NiAs-type barium oxide, ε = +2.4% along [1-100], all other strain components zero
functional: HSE
minimum optical phonon frequency ω_min at the Γ point (imaginary modes negative): 73.05 cm-1

V5Pt [Cmmm]
functional: GGA-PBEsol
minimum optical phonon frequency ω_min at the Γ point (imaginary modes negative): 136.8 cm-1

Zn3SbI3 [Pm]
functional: r²SCAN
minimum optical phonon frequency ω_min at the Γ point (imaginary modes negative): 33.60 cm-1
orientationally averaged electronic relative permittivity εr,∞: 5.692
mean long-wavelength refractive index: 2.386

Ga2O3 [Pbcn], +1% biaxial strain in the (010) plane
functional: MACE-MPA-0 (machine-learned potential)
minimum optical phonon frequency ω_min at the Γ point (imaginary modes negative): 127.3 cm-1

YInS2 [R-3m]
functional: SevenNet-l3i5 (machine-learned potential)
minimum optical phonon frequency ω_min at the Γ point (imaginary modes negative): 36.35 cm-1

Hg3SSeTe [Cm]
functional: Stillinger-Weber (force field)
minimum optical phonon frequency ω_min at the Γ point (imaginary modes negative): 50.37 cm-1

PbSi3Ge4 [R3m], -2.25% biaxial strain in the (0001) plane, other dimensions held
functional: PET-MAD-S 1.6 (machine-learned potential)
minimum optical phonon frequency ω_min at the Γ point (imaginary modes negative): 32.08 cm-1

SnMoS2Te2 [P-6m2]
functional: r2SCAN+rVV10
minimum optical phonon frequency ω_min at the Γ point (imaginary modes negative): -69.99 cm-1

Ta2ZrTiN4 [P3m1]
functional: GGA-PBEsol
minimum optical phonon frequency ω_min at the Γ point (imaginary modes negative): 85.99 cm-1
phonon-limited basal-plane resistivity at 300 K: 55.49 μΩ·cm
c-axis ρe-ph at 300 K: 34.37 μΩ·cm
λ: 0.688
300 K electron mean free path: 4.043 nm

InAl3N4 [P3m1], +1% [0001] uniaxial strain
functional: GGA-PBEsol
minimum optical phonon frequency ω_min at the Γ point (imaginary modes negative): 94.11 cm-1
lattice thermal conductivity (κxx + κyy + κzz)/3 at 300 K: 88.93 W/m·K
κL (⊥ c, 300 K): 113.3 W/m·K
κL,c(300 K): 40.12 W/m·K
isotropic average of the lattice thermal conductivity tensor at 300 K in the absence of isotopic disorder: 89.42 W/m·K

cesium hydrosulfide [P2_1/m], (010) plane strained biaxially by +1%
functional: r²SCAN
minimum optical phonon frequency ω_min at the Γ point (imaginary modes negative): 22.66 cm-1
orientationally averaged electronic relative permittivity εr,∞: 2.670
mean long-wavelength refractive index: 1.634

Mo3RuN4 [P-3m1]
functional: PET-MAD-S 1.6 (machine-learned potential)
minimum optical phonon frequency ω_min at the Γ point (imaginary modes negative): 98.32 cm-1